Calculated properties

Compound & Symmetry & System & Theory & Remark & Result \\
\hline
amorphous Al$_2$O$_3$ surface with an OH density of 7.2 nm⁻² & - & Mo(CO)6 adsorbed on a full inhibitor layer of aniline (bound by aniline + OH* → C6H6N* + H2O; 4.5 per nm²), less one molecule per cell,, supercell area of 1.11 nm² & HSE06-D3(BJ)//r²SCAN+rVV10 & not checked against measurements; one patch of a glass that a learned potential made; the slab has a lower form & adsorption energy for molecular (undissociated) adsorption, negative if favorable -0.57 eV \\
polar orthorhombic (Pca21) Hf$_{0.5}$Zr$_{0.5}$O$_2$ with Ti on 6.25% of the cation sites & - & (001) film, equibiaxial strain +2%, one SQS realization, cell contents Hf$_{15}$Zr$_{15}$Ti$_2$O$_{64}$ & r²SCAN+rVV10 & - & effective coordination number (ECN) of O 3.2; average length of bonds to O 2.130 Å \\
isolated neutral Al–Fe atom pair & - & head-on approach along the lowest potential curve found, at the stated c.m. energy & scalar-relativistic LDA & not checked against measurements & r$_{min}$(E = 1000 eV) 0.4371 Å; r$_{min}$(E = 3000 eV) 0.2893 Å \\
MoF$_6$/anatase TiO$_2$(101) adsorption system with a bare substrate & - & molecularly adsorbed at 0.86 per nm² & RPBE-D3//r²SCAN+rVV10 & not checked against measurements; at best metastable, as a reacted form is lower in r2SCAN+rVV10 & adsorption energy, defined as E(adsorbate/surface) − E(surface) − E(free adsorbate) -0.05 eV \\
gas-phase dissociative electron attachment e⁻ + MoO2(OMe)2 → MoO(OMe)2⁻ + O & - & - & B2GP-PLYP-D3(BJ)//ωB97X-D3(BJ) & not checked against measurements & thermochemical threshold at 0 K 5.89 eV \\
near-interfacial V_O in an amorphous ZrO$_2$/Al$_2$O$_3$ bilayer, both layers amorphous & - & layer: amorphous ZrO$_2$, distance from interface 2: 3.1 Å, bonded atoms: 2 Zr & HSE06 & one site in one model & net magnetic moment (spin only) in charge state +1 1 Bohr magnetons; shortest distance between Zr atoms on opposite sides of the vacancy, charge state +1 4.77 Å; largest Hirshfeld-projected spin on any one atom, an Zr atom, charge state +1 0.52 Bohr magnetons \\
4H-SiC & P63mc & Pd on Si's site, on the hexagonal site of Si, net spin 1 μB at charge +1 and 2 μB at charge 0 & r²SCAN + one-dimensional multiphonon theory with HSE06 coupling & from an extrapolated curve; other routes probably dominate; such values missed their lab check badly, and real capture can be far faster & direct nonradiative multiphonon hole capture cross section at T = 300 K, initial charge state 0 1.3e-16 cm² \\
Si-terminated fluorite CoSi2(111) / 7 atomic planes of N-terminated rock-salt TaN(111) / Si-terminated fluorite CoSi2(111) junction & - & layers given from bottom to top, coincidence supercell of 9:13:9 surface cells, strain ≤ 0.4%, close-packed directions rotated by 14° then 14° from one crystal to the next, both leads in the same orientation & r²SCAN & an idealized interface & interplanar spacing across the interface between the lower CoSi$_2$ and the TaN 1.58 Å; nearest-neighbour Si–N spacing (minimum) between the underlying CoSi$_2$ and the TaN 1.78 Å; nearest-neighbour Si–Ta spacing (minimum) between the underlying CoSi$_2$ and the TaN 2.81 Å; nearest-neighbour Co–N spacing (minimum) between the underlying CoSi$_2$ and the TaN 2.05 Å; nearest-neighbour Co–Ta spacing (minimum) between the underlying CoSi$_2$ and the TaN 2.65 Å \\
an interstitial O2 molecule in amorphous In-Ga-Zn oxide (In:Ga:Zn = 5:1:3) & - & charge -1, as a superoxide ion, with O bonded to In at 2.27 Å, In at 2.35 Å, and O bonded to Zn at 2.11 Å, Zn at 2.29 Å & r²SCAN & a learned potential made the glass & oxygen–oxygen bond length 1.337 Å; harmonic wavenumber of the highest localised defect vibration (host immobilised) 1119 cm-1; ⟨q$_{Bader}$⟩ of those O atoms -0.42 e \\
short-circuited capacitor of tetragonal P4mm PbTiO$_3$(001) with VN(001) electrodes & - & 17 cation planes thick, ending in PbO, rock-salt VN strained to fit the film, abrupt single-domain model & RPBE on r²SCAN+rVV10 geometries & the same calculation in HSE06 missed its lab check; the electrode is strained by up to 5.3%; carriers spilled into the film in r2SCAN+rVV10, so barriers and fields reflect a pinned band edge, not the interface & electron Schottky barrier height with polarization pointing away from the interface -0.10 eV; E$_C$ − E$_F$ at the interface that the polarisation points towards -0.04 eV; hole barrier height for polarization directed away from the interface 1.90 eV; hole SBH at the interface on the head side of the polarization vector 1.83 eV \\
gaseous SnMe(OMe)3 & - & - & PBE0-D3(BJ) & - & Sn-L bond length (L bound through C) 2.107 Å; Sn-L bond length (L bound through O) 1.961 Å; intrinsic atomic orbital (IAO) charge of the central Sn atom 1.70 e; Bader charge of the central Sn atom 2.22 e \\
bare Cu(111) & - & reaction [C4H9S]* + CoCp2 → C5H5* + [C4H9S]Co(C5H5) (CoCp2 = bis(cyclopentadienyl)cobalt) at a full inhibitor layer of butanethiol (bound by BuSH → C4H9S* + ½ H2; 6.1 per nm²), less one molecule per cell,, 1.48 nm² cell & optB88-vdW//r²SCAN+rVV10 & not checked against measurements; the separated products may be too high & reaction energy to the fully separated products, referenced to the separated reactants 2.62 eV \\
amorphous In-Ga-Zn-O (In:Ga:Zn = 1:3:6) & - & Zn atom (bonded to 5 O; 3.40 Å from the defect) at interstitial H (charge +1; as a hydroxyl; nearest metals Ga at 2.3 Å, Zn at 2.5 Å, In at 2.6 Å, In at 2.9 Å and Ga at 2.9 Å) & r²SCAN & not checked against measurements; a learned potential made the glass; without the cell's charged background, about 0.2 eV higher per unit of positive charge; with the core hole its sign may differ & Zn 1s binding energy shift in the initial-state approximation, relative to the Zn mean in the pristine film 0.14 eV; defect-induced initial-state shift in the Zn 1s binding energy of the same atom 0.09 eV \\
the reaction CHCHCHCC* → CHCHCH* + C2* on Si-terminated PtSi(011) (axes b < a < c) & - & - & harmonic transition-state theory on RPBE//rev-vdW-DF2 & the surface itself rearranges & 200 °C forward rate constant, log10(k/s⁻¹) -9.3; 300 °C forward rate constant, log10(k/s⁻¹) -5.2; 400 °C forward rate constant, log10(k/s⁻¹) -2.4 \\
gas-phase dissociative electron attachment e⁻ + Si(NH2)(OMe)3 → Si(NH2)(OMe)2⁻ + OCH3 & - & - & B2GP-PLYP-D3(BJ)//ωB97X-D3(BJ) & not checked against measurements & thermochemical threshold at 0 K 4.17 eV \\
the gas-phase dissociative electron attachment e⁻ + AsH2(NEtMe) → AsH2 + NEtMe⁻ & - & - & ωB97M-V//ωB97X-D3(BJ) & not checked against measurements & thermochemical threshold at 0 K 1.64 eV \\
the gas-phase reaction Ti(MeCp)(OEt)3 → Ti(MeCp)(OEt)2 + OEt & - & - & PBE0-D3(BJ) & - & d$_{reactant}$(Ti-O), leaving ligand 1.834 Å; overall Wiberg-Mayer bond order between the leaving ligand and the rest of the complex 0.89; relaxed force constant of the breaking bond 302 N/m; QTAIM charge of the leaving ligand in the reactant -0.59 e; electronic dissociation energy to unrelaxed fragments 412 kJ mol⁻¹ \\
hafnon (hafnium silicate) & - & hafnium–oxygen divacancy (v$_\text{Hf}$–v$_\text{O}$), charge -3, spin 1/2, about Cs symmetry, nucleus: O with 1 Si at 1.63 Å and 2 Hf at 2.12 to 2.29 Å, 3.31 Å from the atom with the most spin, mean of 2 alike & r²SCAN on HSE06 geometries & the sign means little, as η is near 1 & nuclear quadrupole coupling constant of ¹⁷O 2.80 MHz \\
Si(100)-(2×1), with one Cl on each dimer atom & - & one impact of a neutral 15 eV Ar atom, incident along the normal, aimed at a point 0.1 Å from the highest Si atom, on a line that passes 0.75 Å from Cl 1.9 Å above the top and 0.10 Å from Si at the top, slab at 0 K & r²SCAN molecular dynamics & not checked against measurements; one trajectory, not a mean & number of the slab's bonds left broken (between the atoms that remain, after relaxing) 4; number of new bonds in the slab (between the atoms that remain, after relaxing) 3 \\
an O vacancy holding two H in amorphous In-Ga oxide (In:Ga = 1:1) & - & mean over sites & HSE06 & a learned potential made the glass; not checked against measurements; the RPA puts such levels lower in energy & transition level ε(2+/0) measured down from the CBM -0.46 eV; (+2/0) charge transition level below the conduction band minimum, after any downhill hop in each charge state -0.43 eV \\
scandium trialuminide & #221 & palladium substitutional on scandium (Pd$_\text{Sc}$) & r²SCAN & not checked against measurements & E$_{sol}$(Pd), μ_Pd = E$_{bulk}$(Pd), μ_Sc = E$_{bulk}$(Sc) 1.32 eV \\
TiN(001)/m-HfO$_2$(010)/TiN(001) stack with 3.7 extra O atoms per nm² & - & N atom (bonded to 1 H at 1.04 Å and 3 Ti at 2.15 to 2.29 Å; bonded to the added H; 2.1 Å into the electrode from the electrode's outer plane) at interstitial H (2.7 Å into the electrode from the electrode's outer plane) in a stack & r²SCAN ΔSCF & atoms' shifts narrowly missed their lab check; one small model of the interface & ΔE$_B$(N 1s) relative to the same atom in the defect-free system 0.71 eV \\
bare Co(0001) & - & pentakis(dimethylamido)tantalum adsorbed, 0.84 nm² cell & transition-state theory on r²SCAN+rVV10 & crowded by its periodic images & Arrhenius activation energy E$_a$,des for desorption of the intact molecule, T = 250 °C 1.38 eV; log10 of the prefactor of molecular desorption in s⁻¹ at 250 °C 18.6; log10[k$_{des}$,mol (s⁻¹)] at 150 °C 2.1; log10[k$_{des}$,mol (s⁻¹)] at 250 °C 5.2; log10[k$_{des}$,mol (s⁻¹)] at 350 °C 7.4; log10[k$_{des}$,mol (s⁻¹)] at 450 °C 8.9 \\
hydroxylated α-cristobalite SiO$_2$(101) surface with a single-silanol density of 4.9 OH/nm² & - & etch step (*O)2(*S)SiF + HF(g) + HF(g) → (*O)(*S)SiF2 + *OH + HF(g) (HF breaking the Si-O back bond, with a second HF as the proton's relay; S in place of one of the site's O neighbours), cell area 1.63 nm² & r²SCAN+rVV10 & - & length of the newly formed Si-F bond in the product 1.58 Å; length of the newly formed O-H bond in the product 0.96 Å \\